Calculated properties

## cubic TiMnFePt (F-43m), (110) slab, d_slab = 6.4 Å
r²SCAN results
remark: doubtful: it includes the strain energy of another functional's geometry
specific surface energy: 2.05 J m-2

## Au2Cu2Sn (P4/mbm), (100) surface, 10.4 Å film
GGA-PBEsol results
specific surface energy: 1.11 J m-2

## SnSeTe (C2/m), (100) surface, 17.5 Å film
GGA-PBEsol results
specific surface energy: 0.11 J m-2

## hexagonal V4AuC2S (P-6m2), (11-20) slab, d_slab = 6.0 Å
HSE06 results
remark: doubtful: it includes the strain energy of another functional's geometry
specific surface energy: 2.22 J m-2

## rhombohedral Hf2ZnN (R-3m), (11-20) slab, d_slab = 6.4 Å
HSE06 results
remark: doubtful: it includes the strain energy of another functional's geometry
specific surface energy: 2.12 J m-2

## trigonal Mn2AlO6 (P-31m), (10-10) slab, d_slab = 16.3 Å
r2SCAN+rVV10 results
specific surface energy: 2.33 J m-2

## monoclinic Mg3Ag2Ga9 (C2/m), (010) slab, d_slab = 9.6 Å
HSE06 results
remark: doubtful: it includes the strain energy of another functional's geometry
specific surface energy: 0.90 J m-2

## monoclinic Ca2Bi3 (C2/m), (010) slab, d_slab = 9.0 Å
LDA results
remark: doubtful: it includes the strain energy of another functional's geometry
specific surface energy: 0.78 J m-2

## orthorhombic Nb8Fe (Fmmm), (010) slab, d_slab = 19.4 Å
r²SCAN results
specific surface energy: 2.38 J m-2

## orthorhombic Ti3Ge (Cmcm), (110) slab, d_slab = 10.0 Å
r²SCAN results
specific surface energy: 2.22 J m-2

## hexagonal CsPo (P63/mmc), (11-20) slab, d_slab = 6.2 Å
HSEsol results
remark: doubtful: it includes the strain energy of another functional's geometry
specific surface energy: 0.18 J m-2

## Sc3PdNi2 (P4/mmm), (110) surface, 6.7 Å film
GGA-PBEsol results
specific surface energy: 1.45 J m-2

## tetragonal Y3Cu (P4/mmm), (110) slab, d_slab = 4.9 Å
HSE06 results
remark: doubtful: it includes the strain energy of another functional's geometry
specific surface energy: 0.89 J m-2

## TiIrGe (P-6m2), (11-20) surface, 6.4 Å film
GGA-PBEsol results
specific surface energy: 2.16 J m-2

## MgYbGa4 (P-6m2), (11-20) surface, 4.4 Å film
GGA-PBEsol results
remark: doubtful: the cells may differ in a second way, such as a distortion that only some of them made, so their differences needn't come from the stated change
specific surface energy: 1.01 J m-2

## orthorhombic TaW2Mo (Imm2), (010) slab, d_slab = 9.0 Å
EAM (force field) results
specific surface energy: 2.33 J m-2